Ni2Al5 (R-3m), (11-20) surface, 5.7 Å film | r2SCAN | workfunction: 4.3 eV
chalcopyrite zinc germanium diarsenide, Se substitutional on As, under +3% of biaxial strain in the (001) plane, 1 in 16 | vdW-DF-cx | computed highest occupied to lowest unoccupied eigenvalue gap: 0.000 eV
ordered In0.75Ga0.25Se, isolated sheet | PBEsol (remark: doubtful) | harmonic mean of the directional hole effective masses: 8.570 m₀
Pt3Au (Pm-3m) | PBEsol (remark: doubtful) | mixing enthalpy (reference states: Pt and Au, both in space group Fm-3m): 57.51 meV per atom
Li2NbSbO6 (R3, no. 146), Ni substitutional on Li (6-fold site), 1 in 8 | PBE (remark: doubtful: the moment doesn't fit the electron count, so bands are partly filled on this k-mesh) | M_tot per cell: 1.889 μ_B | maximum atom-resolved spin moment: 1.482 μ_B
hcp Ag (P63/mmc), (0001) surface, 4.7 Å film | PBEsol | near-Fermi-level density of states (DOS, window half-width ≈ 0.2 eV): 0.300 states/eV per atom
α-quartz GeO2 (P3121), (0001) surface, 9.5 Å film | PBEsol | ionisation energy: 8.2 eV
Ga2NAs, thin film exposing the (11-20) face, about 7 Å thick (on the ordered crystal's own axes) | HSE06 (remark: doubtful: this k-mesh is coarse for a metal) | ionisation energy: 5.3 eV
CaMgMn3O8 (Cm) | TPSS (remark: doubtful: it includes the strain energy of another functional's geometry) | formation energy per atom: -2.2 eV per atom
ordered AlSe0.5S0.5 (P6_3mc, no. 186), isolated sheet, 1 layer | PBE+D3(BJ) (remark: doubtful) | ionisation energy: 6.0 eV
Sn3S2Se4 (C2/m), sheet, 2 layers | PBE | electron affinity χ: 5.1 eV
ordered Cd0.5Zn0.5S (R3m, no. 160), (11-20)-oriented surface, 5.9 Å film | HSE06@PBE | electron affinity χ: 3.6 eV